LaAu9Zn3 [P-1], neutral vacancy on the gold sublattice (VAu) (12-fold site), supercell size: 26 atoms, reference: pure elements / WC (remark: doubtful: it includes the strain energy of another functional's geometry) / ΔE_f 1.4 eV
GeSi5 [C222], neutral hydrogen in an interstitial position (H_i), 48-atom supercell, Si-rich conditions / PET-OMAD-S (machine-learned potential) / ΔE_f 1.2 eV
Hf4CuSi [P4/mcc], neutral vacancy on the silicon sublattice (VSi), supercell size: 24 atoms, reference: pure elements / r²SCAN / ΔE_f 3.5 eV
Hf4Ru5Zn [P4/mmm], neutral vacancy on the ruthenium sublattice (VRu) (14-fold site), supercell size: 40 atoms, reference: pure elements / GGA-PBEsol / ΔE_f 2.7 eV
TaMo4Si3 [C2/c], neutral vacancy on the tantalum sublattice (VTa), supercell size: 32 atoms, reference: pure elements / r²SCAN / ΔE_f 1.5 eV
Fr2AlSb2 [C2/c], neutral Al-on-Sb antisite, 30-atom cell, from the pure elements / r²SCAN (remark: doubtful: a reported test of magnetic order or of stability may not show what is said of it) / ΔE_f 0.7 eV
CoC4N2H4Cl2, neutral N-on-C antisite in a sheet, 26-atom cell, from the pure elements / DFT-LDA (remark: doubtful: it includes the strain energy of another functional's geometry) / ΔE_f -0.1 eV
Ca8AuBi5 [I-4], neutral vacancy on the calcium sublattice (VCa) (site 1 of 2), supercell size: 28 atoms, reference: pure elements / r²SCAN (remark: doubtful: it includes the strain energy of another functional's geometry) / ΔE_f 2.8 eV